r²SCAN+rVV10 predicts that the etch step (*Si)2(*SiH)SiH + Br2(g) → (*Si)(*SiH)SiHBr + *SiBr (Br2 breaking the Si-Si back bond) on Si(100) 2×1 with both atoms of every dimer bearing one H (periodic surface cell, 1.18 nm² in area) has a length of the new Si-Br bond in the product (shorter of two) of 2.25 Å and a length of the new Si-Br bond in the product (longer of two) of 2.29 Å.